First-principles data

Compound; Symmetry; Case; measured; Theory; Remark; Result
Mo₃NbS₄Se₄; P3m1, No. 156; As_Se (site 1 of 4), 1 in 12; -; PBE+D3(BJ); doubtful; near-Fermi-level density of states (DOS, window half-width ≈ 0.4 eV) 0.311 states/eV per atom
Ir₂NiSi₆; I4/mmm, No. 139; (100) slab, 7.9 Å film; -; vdW-DF-cx; -; workfunction 4.82 eV
Ga₂CO; P3m1, No. 156; -; -; MACE-MPA-0 (machine-learned potential); -; lowest zone-center optical phonon frequency (negative if imaginary) 95.07 cm⁻¹
BP; P63/mmc; -; BP (zinc blende, F-43m): band gap 2.0 eV; DFT-LDA; -; calculated energy band gap 0.00 eV
CoNiGeSi; P21; (100) surface, 9.0 Å film; -; GGA-PBEsol; -; "mean nearest-neighbor separation 2.319 Å; z_max − z_min of the slab's atomic positions 7.787 Å; closest atom–atom distance 2.269 Å"
cubic Laves phase MgZn₂; -; Vac_Zn⁰, 24-atom cell, Mg-rich; -; GGA-PBE; doubtful; defect formation energy 0.27 eV
β-gallium(II) sulfide; -; As_S, 1 in 16; -; PBE+D3(BJ); doubtful: the moment doesn't fit the electron count, so bands are partly filled on this k-mesh; "net spin magnetic moment per cell 0.562 μB; maximum site-projected spin moment 0.095 μB"
WMoS2Se2; -; sheet, under +2.25% of biaxial strain in its plane; -; DFT-LDA; -; electron affinity χ 4.49 eV
Ge3Si3N8; R3; neutral N vacancy (next to 3 Si), 28-atom cell; -; GGA-PBEsol; -; "mean radial shift ⟨Δr⟩ of the defect's first neighbours (negative if inward) -0.007 Å; largest displacement of a host atom 0.127 Å"
ordered Cs₀.₅K₀.₅B₃H₃; F4̄3m, No. 216; -; -; SCAN; -; atomic volume 14.1 Å^3/atom
NaTl (sodium thallide); Fd3̄m, No. 227; (001) slab, 5.6 Å film; -; GGA-PBEsol; -; surface energy per unit area 0.44 J/m^2
ordered Mg₀.₅Zn₀.₅O; P4/mmm, No. 123; (110) slab, 6.4 Å film; -; revPBE; -; VBM depth below vacuum 4.33 eV
NbWS₂Te₂; P3m1, No. 156; W_Nb⁰, 24-atom cell, from the pure elements; -; MACE-MPA-0 (machine-learned potential); doubtful: it includes the strain energy of another functional's geometry; defect formation energy 0.91 eV
Sn2Si4C3Ge3; Cm; -; -; PET-OMat-S (machine-learned potential); -; E_f 0.45 eV atom⁻¹
ordered GaTa₀.₇₅Nb₀.₂₅O₄; I4̄2m, No. 121; -; -; MACE-MPA-0 (machine-learned potential); -; bulk elastic modulus 172 GPa
α-gallium(III) oxide; -; -; a = 4.979, c = 13.429 Å (α (corundum type), 297 K, X-ray diffraction), density 6.44 g/cm³ (corundum, calculated from unit cell); GGA-PBEsol; -; "lattice parameter a 5.005 Å; c-axis length 13.45 Å; density 6.400 g/cm3; mean nearest-neighbor separation 1.932 Å; closest atom–atom distance 1.932 Å"